TASK run on C_O point defect close to the interface of amorphous SiO2 on amorphous InGaZnO4, 1.7 Å deep in a-InGaZnO4, measured from interface 1 (remark: one site in one model; the glass itself may hold the carrier; the same calculation in HSE06 missed its lab check) finished: E(-1/-2) − E_V, with E_V of amorphous InGaZnO4 = 2.46 eV